{"compound": "amorphous InGaZnO4", "system": "O atom (neighbours Ga at 1.91 Å (which has 4 O), Ga at 1.96 Å (5 O), Ga at 1.97 Å (3 O), In at 2.47 Å (6 O); 3.25 Å from the defect) at an O vacancy (charge 0; the missing O was bonded to 1 Ga and 3 Zn; nearest metals Ga at 1.5 Å, Zn at 1.5 Å, Zn at 2.6 Å, Zn at 2.7 Å and Ga at 3.6 Å)", "method": "LAK ΔSCF on r²SCAN geometries", "remark": "not checked against measurements; a learned potential made the glass", "oxygen 1s core-level binding energy minus its mean value in the film without defects [eV]": 0.12}